Simulation summary

Formula & System & Theory & Remark & Segregation energy from a substitutional site in bulk Al3Sc (negative if bound) [eV] \\
\hline
Ni substituting for Sc at the Σ5 (210)[001] symmetric tilt grain boundary in L1_2-Al$_3$Sc & substituting on the most open Sc site, one solute atom per 1.12 nm² & r2SCAN & not checked against measurements; the solute relaxes over 1 Å off that site & -0.79 \\